Calculated properties

formula & symmetry & method & result \\
\hline
Ti$_{2}$Al$_{2}$BaO$_{8}$ & P$\bar{3}$ & HSE06 & theoretical lowest direct bandgap 6.553 eV; reciprocal of the direction-averaged inverse hole effective mass 3.755 m_0 \\
Cd$_{4}$ZnSe$_{5}$ & I$\bar{4}$ & LDA & theoretical lowest direct bandgap 0.673 eV \\